{"formula": "NiNb3W2", "sg": "#47", "xc": "DFT-PBEsol", "lowest optical phonon frequency at Γ (imaginary shown as negative) [cm^-1]": -45.96}
{"formula": "Al4Ni2RuPt", "sg": "#38", "xc": "MACE-MPA-0 (machine-learned potential)", "lowest optical phonon frequency at Γ (imaginary shown as negative) [cm^-1]": 94.74}
{"formula": "RuSiO4", "sg": "Cmmm", "xc": "PET-OMAD-S (machine-learned potential)", "lowest optical phonon frequency at Γ (imaginary shown as negative) [cm^-1]": 86.17}
{"formula": "CuNi2Sc3", "sg": "#164", "xc": "MACE-MPA-0 (machine-learned potential)", "lowest optical phonon frequency at Γ (imaginary shown as negative) [cm^-1]": 69.84}
{"formula": "RhV3Ta2", "sg": "#166", "xc": "DFT-PBEsol", "lowest optical phonon frequency at Γ (imaginary shown as negative) [cm^-1]": 133.7}
{"formula": "MgZnSnAl2", "sg": "I4mm", "xc": "DFT-PBEsol", "lowest optical phonon frequency at Γ (imaginary shown as negative) [cm^-1]": 18.28}
{"formula": "AlCo5", "sg": "#123", "xc": "EAM (force field)", "remark": "doubtful: it relaxed to a cell whose proportions differ from the given one's by over 8%", "lowest optical phonon frequency at Γ (imaginary shown as negative) [cm^-1]": 89.17}
{"formula": "AlGaCuPt", "sg": "#216", "xc": "DFT-PBEsol", "lowest optical phonon frequency at Γ (imaginary shown as negative) [cm^-1]": 93.36}
{"formula": "IrRbS2", "sg": "#164", "xc": "DFT (LDA)", "lowest optical phonon frequency at Γ (imaginary shown as negative) [cm^-1]": 73.27, "mean electronic dielectric constant ε_∞": 9.122, "directionally averaged long-wavelength refractive index": 3.020}
{"formula": "CuBaSi2", "sg": "#63", "xc": "DFT-HSE06", "lowest optical phonon frequency at Γ (imaginary shown as negative) [cm^-1]": -158.8}
{"formula": "AlCo4Nb", "sg": "#216", "xc": "PET-OMat-S (machine-learned potential)", "lowest optical phonon frequency at Γ (imaginary shown as negative) [cm^-1]": -35.39}
{"formula": "C30H36Br2N2O4", "sg": "#2", "case": "at a pressure of 0.5 GPa", "xc": "r2SCAN+D3(BJ)", "lowest optical phonon frequency at Γ (imaginary shown as negative) [cm^-1]": 32.22}
{"formula": "Al5CuFeLa", "sg": "#44", "xc": "DFT-PBEsol", "lowest optical phonon frequency at Γ (imaginary shown as negative) [cm^-1]": 94.79}
{"formula": "K2BaCd2S4", "sg": "C2/m", "xc": "PET-MAD-S 1.6 (machine-learned potential)", "lowest optical phonon frequency at Γ (imaginary shown as negative) [cm^-1]": 41.06}
{"formula": "Ti2CdSrN4", "sg": "#99", "xc": "MACE-MPA-0+D3(BJ) (machine-learned potential)", "lowest optical phonon frequency at Γ (imaginary shown as negative) [cm^-1]": -108.0}
{"formula": "InScSe2O8", "sg": "#164", "xc": "DFT-PBEsol", "lowest optical phonon frequency at Γ (imaginary shown as negative) [cm^-1]": -90.23, "photon energy at which the absorption coefficient reaches 10 μm⁻¹ [eV]": 4.182, "reflectance (589 nm) [%]": 11.94, "589 nm refractive index": 2.056, "Im(ñ) at 589 nm": 0.000, "193 nm refractive index": 1.691}